DFT results

## ZrN/Zn0.67Mg0.33O/ZrN stack in short circuit ((0001)-oriented wurtzite film, N-terminated (111) electrodes), 8 cation layers thick, ordered alloy with minority cations in zigzag chains, rock-salt ZrN strained to match the film, abrupt interfaces, single domain
PBEsol with a finer k-mesh on r2SCAN+rVV10 geometries results
remark: the same calculation in r2SCAN+rVV10 missed its lab check; an electrode reconstructed; a band edge is near the Fermi level in r2SCAN+rVV10, so carriers may spill into the film; includes any change in the interface's bonding
switching-induced shift of the electron injection barrier (P away from minus toward the electrode): 0.57 eV

## TiN(110)/Pca2_1-Hf0.5Zr0.5O2(001)/TiN(110) heterostructure under short-circuit boundary conditions, single-domain ordered-alloy slab with 8 cation planes, rock-salt-structured TiN strained to match it, abrupt contacts, P = 0 for cubic fluorite
TASK on r2SCAN+rVV10 geometries results
remark: the same calculation in r2SCAN+rVV10 missed its lab check; includes any change in the interface's bonding
switching-induced shift of the electron injection barrier (P away from minus toward the electrode): 1.48 eV

## RuAl(110)/Pca2_1-Hf0.5Zr0.5O2(001)/RuAl(110) heterostructure under short-circuit boundary conditions, 8 cation planes thick, ordered alloy, CsCl-type RuAl strained to fit the film, abrupt single-domain model, polarization counted from cubic fluorite, with 1/2 F added for each outermost cation at its top interface, at the top electrode
LDA on r2SCAN+rVV10 geometries results
remark: the same calculation in r2SCAN+rVV10 missed its lab check; includes any change in the interface's bonding
switching-induced shift of the electron injection barrier (P away from minus toward the electrode): -0.57 eV

## shorted capacitor of tetragonal (P4mm) PbZr0.5Ti0.5O3 (001) between Ru(0001) electrodes, 11 cation planes thick, ending in PbO, ordered alloy, hcp Ru strained to fit the film, single domain
TASK on r2SCAN+rVV10 geometries results
remark: the same calculation in r2SCAN+rVV10 missed its lab check; an interface reacted; includes any change in the interface's bonding
switching-induced shift of the electron injection barrier (P away from minus toward the electrode): -0.71 eV

## Ru/o-HfO2/Ru stack in short circuit ((111)-oriented Pca2_1 film, (0001)-oriented metal), 6 cation planes thick, hcp Ru strained to fit the film, abrupt single-domain model, polarization counted from cubic fluorite, with 1/2 F added for each outermost cation at its top interface, at the top electrode
PBEsol with a finer k-mesh on r2SCAN+rVV10 geometries results
remark: the same calculation in r2SCAN+rVV10 missed its lab check; includes any change in the interface's bonding
switching-induced shift of the electron injection barrier (P away from minus toward the electrode): 0.29 eV

## MFM capacitor at V = 0 (film: Pca21 Hf0.5Zr0.5O2 (001), both electrodes: VN (111) with V termination), single-domain ordered-alloy slab with 8 cation planes, rock-salt-structured VN strained to match it, abrupt contacts, P = 0 for cubic fluorite
PBEsol with a finer k-mesh on r2SCAN+rVV10 geometries results
remark: the same calculation in r2SCAN+rVV10 missed its lab check; includes any change in the interface's bonding
switching-induced shift of the electron injection barrier (P away from minus toward the electrode): -0.47 eV

## T-phase (P4mm) PbZr0.5Ti0.5O3 (001) layer between two grounded Au (001) contacts, 16 cation planes thick, ending in (Zr,Ti)O2 below and PbO above, ordered alloy, fcc Au strained to fit the film, abrupt single-domain model, at the bottom electrode
PBEsol on r2SCAN+rVV10 geometries results
remark: the same calculation in r2SCAN+rVV10 missed its lab check; sensitive to the k-mesh; includes any change in the interface's bonding
switching-induced shift of the electron injection barrier (P away from minus toward the electrode): 1.18 eV

## T-phase (P4mm) PbZr0.5Ti0.5O3 (001) layer between two grounded Pd (001) contacts, 16 cation planes thick, ending in (Zr,Ti)O2 below and PbO above, ordered alloy, fcc Pd strained to fit the film, single domain, at the top electrode
LDA on r2SCAN+rVV10 geometries results
remark: the same calculation in r2SCAN+rVV10 missed its lab check; sensitive to the k-mesh; sensitive to spin; an interface reacted; includes any change in the interface's bonding
switching-induced shift of the electron injection barrier (P away from minus toward the electrode): -0.24 eV

## wurtzite Al0.67Sc0.33N(0001) film sandwiched between two Mo(110) electrodes under short-circuit boundary conditions, 8 cation planes thick, ordered alloy with zigzag chains of the rarer cation, bcc Mo strained to fit the film, abrupt single-domain model, with W in place of the metal of the electrode's first plane at its top interface, at the top electrode
r2SCAN+rVV10 results
remark: this method missed its lab check; includes any change in the interface's bonding
switching-induced shift of the electron injection barrier (P away from minus toward the electrode): -0.49 eV
screening length λ_eff: -0.019 Å

## T-phase (P4mm) BaTiO3 (001) layer between two grounded Pt (001) contacts, 25 cation monolayers, BaO terminal planes, fcc Pt metal strained in-plane to the ferroelectric, atomically sharp single-domain model
RPBE on r2SCAN+rVV10 geometries results
remark: the same calculation in r2SCAN+rVV10 missed its lab check; includes any change in the interface's bonding
switching-induced shift of the electron injection barrier (P away from minus toward the electrode): -0.43 eV

## TiN/Al0.67Sc0.33N/TiN stack in short circuit ((0001)-oriented wurtzite film, Ti-terminated (111) electrodes), 8 cation planes thick, ordered alloy with zigzag chains of the rarer cation, rock-salt TiN strained to fit the film, abrupt single-domain model, with Sc in place of all the outermost cations at its top interface, at the top electrode
RPBE on r2SCAN+rVV10 geometries results
remark: the same calculation in r2SCAN+rVV10 missed its lab check; the electrode is strained by up to 5.6%; carriers spilled into the film in r2SCAN+rVV10, so barriers and fields reflect a pinned band edge, not the interface; includes any change in the interface's bonding
switching-induced shift of the electron injection barrier (P away from minus toward the electrode): -1.85 eV

## T-phase (P4mm) PbTiO3 (001) layer between two grounded Al (001) contacts, 16 cation planes thick, ending in TiO2 below and PbO above, fcc Al strained to fit the film, abrupt single-domain model, at the bottom electrode
LDA on r2SCAN+rVV10 geometries results
remark: the same calculation in r2SCAN+rVV10 missed its lab check; carriers spilled into the film in r2SCAN+rVV10, so barriers and fields reflect a pinned band edge, not the interface; an electrode reconstructed; sensitive to the k-mesh; includes any change in the interface's bonding
switching-induced shift of the electron injection barrier (P away from minus toward the electrode): 0.36 eV

## T-phase (P4mm) PbTiO3 (001) layer between two grounded Au (001) contacts, 17 cation monolayers, TiO2 terminal planes, fcc Au metal strained in-plane to the ferroelectric, atomically sharp single-domain model
r2SCAN+rVV10 results
remark: this method missed its lab check; the electrode is strained by up to 5.7%; sensitive to the k-mesh; a band edge is near the Fermi level in r2SCAN+rVV10, so carriers may spill into the film; includes any change in the interface's bonding
switching-induced shift of the electron injection barrier (P away from minus toward the electrode): 0.90 eV
screening length λ_eff: 0.054 Å

## MFM capacitor at V = 0 (film: Pca21 HfO2 (001), both electrodes: TiN (111) with Ti termination), 8 cation planes thick, rock-salt TiN strained to fit the film, abrupt single-domain model, polarization counted from cubic fluorite, with 1/2 O removed and 1/2 N added for each outermost cation at its top interface, at the bottom electrode
LDA on r2SCAN+rVV10 geometries results
remark: the same calculation in r2SCAN+rVV10 missed its lab check; a band edge is near the Fermi level in r2SCAN+rVV10, so carriers may spill into the film; electrons in the film probably pin an interface's barrier; includes any change in the interface's bonding
switching-induced shift of the electron injection barrier (P away from minus toward the electrode): -0.22 eV

## Ru/o-Hf0.5Zr0.5O2/Ru stack in short circuit ((111)-oriented Pca2_1 film, (0001)-oriented metal), 6 cation planes thick, ordered alloy, hcp Ru strained to fit the film, abrupt single-domain model, polarization counted from cubic fluorite, with Ta in place of the metal of the electrode's first plane at its top interface, at the bottom electrode
r2SCAN+rVV10 results
remark: this method missed its lab check; an electrode reconstructed; includes any change in the interface's bonding
switching-induced shift of the electron injection barrier (P away from minus toward the electrode): -0.29 eV
screening length λ_eff: -0.038 Å

## wurtzite ZnO(0001) film sandwiched between two Ag(111) electrodes under short-circuit boundary conditions, 8-cation-layer film, fcc Ag electrodes strained to the film's lattice, monodomain, sharp interfaces
LDA on r2SCAN+rVV10 geometries results
remark: the same calculation in r2SCAN+rVV10 missed its lab check; sensitive to the k-mesh; a band edge is near the Fermi level in r2SCAN+rVV10, so carriers may spill into the film; includes any change in the interface's bonding
switching-induced shift of the electron injection barrier (P away from minus toward the electrode): 0.29 eV